With SCAN, we obtain for ordered Al₀.₆₂₅In₀.₃₇₅P₀.₅As₀.₅ in P1, triclinic (remark: doubtful: it includes the strain energy of another functional's geometry) an energy of mixing from In2PAs and Al2PAs in the Cm structure of 13.97 meV/atom. Calculations on AlAs₃In₅P₃ in Cm, monoclinic with DFT (PBE) yield an energy of mixing from In2PAs and Al2PAs in the Cm structure of 16.56 meV/atom.